First-principles data

RPBE run on Mn substituting for Mo at the coincidence interface of tetragonal MoSi2(110) with O-terminated α-quartz SiO2(0001), one solute atom per 1.59 nm², matched at 9:7 surface cells, rotated by 19°, SiO2 strained by 4.4% and 4% (remark: not checked against measurements; an idealized interface, with no sites tried inside the SiO2; the partner has distorted) finished: min E_seg vs. substitutional solute in bulk MoSi2 (E_seg < 0: segregation favored) = -1.43 eV
RPBE run on Al substituting for Mo at the coincidence interface of tetragonal MoSi2(110) with N-terminated TiN(111), one solute atom per 0.71 nm², matched at 4:9 surface cells, rotated by 0.1°, TiN strained by 0.9% and 0.6% (remark: not checked against measurements; an idealized interface, with no sites tried inside the TiN; the solute relaxes over 1 Å off that site) finished: min E_seg vs. substitutional solute in bulk MoSi2 (E_seg < 0: segregation favored) = -3.88 eV
DFT (r2SCAN) run on P_Mo substitutional defect at the coincidence-site interface of tetragonal-phase MoSi2(110) and N-terminated WC-structured TaN(0001), one solute per 0.71 nm² of interface, lattice-matched at 4:9 surface cells with a 0.1° twist, mismatch strain of 2.8% and 2.5% taken up by TaN (remark: not checked against measurements; an idealized interface, with no sites tried inside the TaN; the solute relaxes over 1 Å off that site) finished: min E_seg vs. substitutional solute in bulk MoSi2 (E_seg < 0: segregation favored) = -5.42 eV
DFT (r2SCAN) run on Cu-for-Mo substitution at the (114)[1-10] symmetric tilt grain boundary in MoSi2 with the C11b structure, solute on the Mo site 0.5 Å away from the interface plane, boundary area of 0.81 nm² per solute atom (remark: not checked against measurements) finished: energy of the segregated solute minus that of the solute on a substitutional site in bulk MoSi2 = -1.06 eV